rVV10 run on Se4Te3 (space group C2/m), neutral missing Se atom (3-fold site), 35-atom cell, Te-rich (remark: doubtful: the cells may differ in a second way, such as a distortion that only some of them made, so their differences needn't come from the stated change) finished: formation enthalpy = 0.55 eV
SevenNet-0 (machine-learned potential) run on Ba2O6ReSr (space group C2/m), neutral interstitial O, 30-atom cell, from the pure elements finished: formation enthalpy = -0.39 eV